First-principles data

Task: estimate the r²SCAN with HSE06 band edges result for Bi vacancy in Bi2PdZrO6 [C2] (remark: further charges may be stable).
Answer: number of unpaired electrons in the -2 charge state 1 and number of unpaired electrons in the -3 charge state 0.00

Task: estimate the r²SCAN with HSE06 band edges result for substitutional Na on the Ca site (Na(Ca)) in aragonite calcium carbonate (growth conditions most conducive to defect formation) (remark: further charges may be stable).
Answer: E_form (E_F at midgap) -0.56 eV

Q: What does r2SCAN give for a H–Cd defect pair (H(i)–Cd(Ga)) in gallium monophosphide?
A: The binding energy of the complex (> 0 is attractive) for Cd(Ga)′ + H(i)• -> (Cd(Ga)–H(i))× is 0.87 eV and the binding energy of the complex (> 0 is attractive) for Cd(Ga)′ + H(i)′ -> (Cd(Ga)–H(i))′′ is -0.40 eV.

Task: estimate the r2SCAN result for the (001) face of NiSrGe [#62] (Sr-terminated, with Ge beneath).
Answer: surface energy per unit area 0.64 J m⁻²

Q: What does r²SCAN+rVV10 with HSE06 band edges give for substitutional N on the Si site (N(Si)) in GaSr2SiP [#11]?
A: The number of unpaired electrons in the +1 charge state is 0.00, the number of unpaired electrons in the 0 charge state is 1 and the number of unpaired electrons in the -1 charge state is 0.00.

Task: estimate the r²SCAN+rVV10 result for a configurationally random alloy of SnSSe (62.5% Se) [#62].
Answer: formation energy per atom -0.49 eV per atom

Q: What does r²SCAN on a learned potential's paths give for La vacancy migration in GaAu3La2Ge4 [#115] (path: the easiest)?
A: The diffusion barrier is 2.91 eV.

Q: What does r²SCAN with HSE06 band edges give for Cu in an interstitial position (Cu(i)) in lead zirconate titanate 50/50 [#160] (growth conditions most conducive to defect formation) (remark: further charges may be stable)?
A: The E_form (E_F at midgap) is 1.72 eV.

Q: What does r²SCAN with HSE06 band edges give for a vacancy on the O sublattice (V(O)) in BaSb2B2O7 [#155] (3b site (0, 0, 0.5)) (remark: further charges may be stable)?
A: The number of unpaired electrons in the +2 charge state is 0.00 and the number of unpaired electrons in the +1 charge state is 1.

Task: estimate the r²SCAN+rVV10 with HSE06 band edges result for substitutional Mg on the Pr site (Mg(Pr)) in Pr3Rb3P4S16 [#2] (2i site at (0.25, 0.47, 1.0), under the growth conditions most favorable for the defect) (remark: further charges may be stable).
Answer: formation energy at the VBM for charge state +1 1.53 eV, formation energy at the VBM for charge state 0 0.75 eV and formation energy at the VBM for charge state -1 1.50 eV

Q: What does r²SCAN+U give for the (0001) face of TiMn2O6 [#162] (terminated by half a layer of Ti, with 3 O beneath)?
A: The out-of-plane displacement of outer titanium atoms (positive away from the slab centre) is -1.51 Å.

Task: estimate the r2SCAN result for the (001) face of InCd2CuS4 [#121] (terminated by half a layer of Cd, with 2 S beneath).
Answer: out-of-plane displacement of outer cadmium atoms (positive away from the slab centre) -1.16 Å

Task: estimate the PBE0 result for a Si–Sc defect pair (Si(Hf)–Sc(Hf)) in monoclinic hafnium dioxide [#14] (remark: some electrons of Sc_Hf–Si_Hf(-3) may be the host's own).
Answer: triple acceptor level (2-/3-) above E_v 5.70 eV

Task: estimate the r²SCAN+rVV10 result for the (001) face of CrHgPb2O6 [#2] (O-terminated, with PbO beneath).
Answer: tensile surface stress τ averaged over in-plane directions 0.2 N/m

Task: estimate the r²SCAN+U result for the (10-14) face of molybdenum(III) fluoride [#167] (F-terminated, with MoF beneath).
Answer: local magnetic moment of the topmost Mo atoms 1.53 Bohr magnetons

Q: What does r²SCAN with HSE06 band edges give for a vacancy on the O sublattice (V(O)) in Sr3B6O11F2 [#4] (2a (0.31, 0.02, 0.69)) (remark: further charges may be stable)?
A: The 0–0 transition energy for hole capture starting from charge state +1 is 3.93 eV, the Franck–Condon relaxation energy on hole trapping by the +1 charge state is 2.49 eV, the mean phonon energy E_ph for capture of a hole by the +1 charge state is 94 meV, the lower bound on the Huang–Rhys factor S for hole capture in charge state +1 is 26.5, the classical barrier for nonradiative hole capture in charge state +1 is 0.21 eV and the emission peak energy for radiative hole capture in charge state +1 is 1.44 eV.

Q: What does r2SCAN give for the (001) face of lithium dysprosium tetraphosphate [#15] (O-terminated, with 2 O beneath)?
A: The out-of-plane displacement of outer oxygen atoms (positive away from the slab centre) is -0.06 Å.

Q: What does HSE06 give for H in an interstitial position (H(i)) in InCuSiS4 [#82]?
A: The transition level (+/-) above E_v is 1.97 eV and the transition level (+/-) below E_c is 0.75 eV.

Task: estimate the HSE06 result for the (110) surface of Ca2CuO3 [Immm] (ending in O over Ca2CuO2, from the bulk band edges).
Answer: electron affinity χ 2.59 eV

Task: estimate the HSE06 result for the (001) surface of InSbS3 [Pnma] (ending in S over Sb, from the bulk band edges).
Answer: E_vac − E_VBM 6.49 eV

Q: What does r²SCAN+rVV10 with HSE06 band edges give for H in an interstitial position (H(i)) in ordered CdSe0.25S0.75 [#160] (growth conditions most conducive to defect formation) (remark: further charges may be stable)?
A: The formation energy at the VBM for charge state +1 is 0.48 eV and the formation energy at the VBM for charge state -1 is 3.68 eV.

Task: estimate the r²SCAN with HSE06 band edges result for substitutional In on the Cd site (In(Cd)) in cadmium germanium nitride [#33].
Answer: donor level (+/0) above E_v 2.25 eV and donor level (+/0) below E_c 0.02 eV

Q: What does r²SCAN with HSE06 band edges give for O vacancy in Ag2TeO3 [P21/c] (site 4e at 0.14 0.61 0.63) (remark: further charges may be stable; From another starting structure this defect rearranged the whole cell, so a lower form exists, its energies are upper limits, and its levels may be wrong)?
A: The double donor level (2+/+) above E_v is 0.79 eV, the double donor level (2+/+) below E_c is 2.33 eV, the donor level (+/0) above E_v is 1.11 eV and the donor level (+/0) below E_c is 2.00 eV.

Task: estimate the r²SCAN with HSE06 band edges result for a Mo-on-Zn antisite (Mo(Zn)) in Mo2Zn3O9 [#11] (crystallographic site 2e, x/a = 0.35, y/b = 0.25, z/c = 0.2) (remark: further charges may be stable).
Answer: 0–0 transition energy for hole capture starting from charge state +1 2.35 eV, Franck–Condon relaxation energy on hole trapping by the +1 charge state 1.00 eV, mean phonon energy E_ph for capture of a hole by the +1 charge state 71 meV, lower bound on the Huang–Rhys factor S for hole capture in charge state +1 14.1, classical barrier for nonradiative hole capture in charge state +1 0.46 eV and emission peak energy for radiative hole capture in charge state +1 1.35 eV

Task: estimate the r²SCAN+rVV10 with HSE06 band edges result for substitutional Cl on the Se site (Cl(Se)) in TeSe [#1] (1a (0.5, 0.23, 0.68)) (remark: further charges may be stable).
Answer: number of unpaired electrons in the +1 charge state 0.00 and number of unpaired electrons in the 0 charge state 1

Q: What does r²SCAN with HSE06 band edges give for substitutional C on the Sb site (C(Sb)) in rhodium diantimonide [#14] (crystallographic site 4e, x/a = 0.16, y/b = 0.14, z/c = 0.83)?
A: The donor level (+/0) above E_v is 0.11 eV and the donor level (+/0) below E_c is 0.01 eV.

Q: What does r²SCAN+U give for alpha-Cr2SrO4?
A: The magnetization M is 0.00 Bohr magnetons per atom.

Q: What does HSE06 give for Lu2Te5O13 [#2]?
A: The calculated band gap of the monolayer is 4.41 eV.

Task: estimate the r²SCAN+rVV10 with HSE06 band edges result for substitutional P on the As site (P(As)) in SrAs [#189] (2e (0, 0, 0.3), under optimal growth conditions for forming this defect).
Answer: E_form (E_F at midgap) 0.07 eV

Q: What does r²SCAN with HSE06 band edges give for substitutional Pm on the Bi site (Pm(Bi)) in VMgBiO5 [#14] (remark: further charges may be stable)?
A: The number of unpaired non-4f electrons (q = +2) is 0.00, the number of unpaired non-4f electrons (q = +1) is 1 and the number of unpaired non-4f electrons (q = 0) is 0.00.

Task: estimate the HSE06 result for a Li–Li defect pair (Li(Ga)–Li(Ga)) in β-gallia (remark: the host may rearrange around Li_Ga–Li_Ga(+1)).
Answer: spin magnetic moment in the +1 charge state 1 Bohr magnetons

Task: estimate the HSE06 result for substitutional Si on the Ga site (Si(Ga)) in Ga4GeSb2Te [#121].
Answer: donor level (+/0) above E_v 0.91 eV and donor level (+/0) below E_c 0.00 eV